Calculated properties

[Stillinger-Weber (force field)] CdHg3S4 (Amm2): mixing energy relative to HgS and CdS in the P42/mnm structure = -0.605 meV/atom
[r2SCAN] Cd3HgS4 (Amm2): mixing energy relative to HgS and CdS in the P42/mnm structure = 3.055 meV/atom